formula  symmetry  system  functional  formation energy per atom [eV atom⁻¹]
WMoO6  P21/m  no spin  r2SCAN+rVV10  -2.13